Simulation summary

Compound	Symmetry	System	Functional	Remark	Valence band maximum below the vacuum level [eV]	expt.
InGaPAs	R3m	(11-20) surface, 6.1 Å film	PW91	-	5.03	-
wurtzite InP	P63mc	(10-10) surface, 3.6 Å film	HSE06@PBE	-	5.65	InP (phase not stated): ionisation energy = 5.69 eV (photothreshold)
monoclinic HfO2	P21/c	(010) surface, 5.2 Å film	HSE03	-	4.75	-
CrSr3N3(0001)	P63/m, No. 176	d_slab = 5.2 Å	DFT-PBEsol	-	2.32	-
W2SeTe3	Pm, No. 6	2D form, 1L nanosheet	DFT-r2SCAN	doubtful	4.61	-
Zn2PI(11-20)	P3m1, No. 156	d_slab = 8.1 Å	PBE0@PBE	-	6.31	-
hexagonal cadmium telluride(11-20)	P63mc, No. 186	d_slab = 9.2 Å	PBEsol+D3	-	5.35	CdTe (F-43m): ionisation energy = 5.72 eV
boron nitride	Fmm2, No. 42	2D form, 1L nanosheet	HSE03	-	6.49	-